compound  symmetry  case  theory  remark  result
Ga$_{4}$SeS$_{3}$  Cm  -  r2SCAN+D3(BJ)  -  hole mass (harmonic mean over directions) 0.419 m_e
HfLi$_{8}$O$_{6}$  R$\bar{3}$  N substitutional on O (N$_\text{O}$), 16.7% N  PBEsol  -  theoretical widest gap near the Fermi level 3.754 eV; theoretical gap between filled and empty levels 0.374 eV
WC-type niobium nitride(11$\bar{2}$0)  -  5.9 Å film  PBE  -  density of states within about 0.2 eV of the Fermi level 0.619 states/eV per atom
In$_{2}$Zn$_{4}$AgCuSe$_{8}$  Amm2  -  PBEsol  -  energy of formation -0.52 eV per atom
Al$_{2}$GaP$_{2}$As  P3m1  neutral interstitial Cu (Cu$_\text{i}$), 24-atom cell  PBEsol  -  largest shift of a host atom 0.061 Å
Bi$_{2}$Se$_{2}$Te  -  neutral Se on the Te site (Se$_\text{Te}$) in a sheet, 35-atom cell  rSCAN  -  electron affinity 4.98 eV
CdZnO2  P3m1  (11-20) surface, 5.2 Å film  PBE+D3(BJ)  doubtful: it includes the strain energy of another functional's geometry  surface energy 1.10 J/m²
AlScGa$_{4}$N$_{6}$  Cm  S substitutional on N (S$_\text{N}$) (site 2 of 6), 1 in 18  r2SCAN  -  lattice constant a 12.01 Å; lattice constant b 3.238 Å; lattice constant c 7.752 Å; mean distance from the doped site to its 4 nearest neighbours 2.329 Å; change in volume per atom 3.756 %
Sn$_{6}$Ge$_{3}$Si$_{5}$  P1  neutral Sn-site vacancy (V$_\text{Sn}$) (site 6 of 6), 28-atom cell  r2SCAN  -  density of states within about 0.4 eV of the Fermi level 0.233 states/eV per atom
Ga$_{2}$SeS  R3m  nanosheet, 2 layers  PBE+D3(BJ)  doubtful  ionization potential 5.95 eV
Zn$_{2}$NCl  P3m1  neutral Zn-site vacancy (V$_\text{Zn}$) (3-fold site), under +2% of biaxial strain in the (0001) plane (on the ordered crystal's own axes), 36-atom cell  PBE+D3(BJ)  -  net spin moment of the cell 1.999 μB; largest spin moment on one atom 0.327 μB
aluminum diboride (AlB$_{2}$)  P6/mmm  Cd substitutional on Al (Cd$_\text{Al}$), 1 in 8  PBE  doubtful: it includes the strain energy of another functional's geometry  substitution energy 2.50 eV
NbTaO$_{5}$  Pmc2$_{1}$  Hf substitutional on Ta (Hf$_\text{Ta}$), 1 in 4  PBEsol  -  lattice constant a 3.633 Å; lattice constant b 11.95 Å; lattice constant c 5.861 Å; mean distance from the doped site to its 5 nearest neighbours 2.005 Å; change in volume per atom 5.095 %
ZrHfS$_{4}$  C2/m  nanosheet, 2 layers  PET-OMAD-S+D3(BJ) (machine-learned potential)  -  cleavage energy 0.71 J/m²
bct Sn  I4/mmm  (001) surface, 10.5 Å film  PBE  doubtful  density of states within about 0.2 eV of the Fermi level 0.589 states/eV per atom
MoTaZr  Cmmm  -  EAM (force field)  -  volume 18.3 Å³ per atom